Calculated properties

formula & symmetry & method & computed smallest direct gap [eV] \\
\hline
Al2AsSb & R3m, no. 160 & r2SCAN+rVV10 & 0.871 \\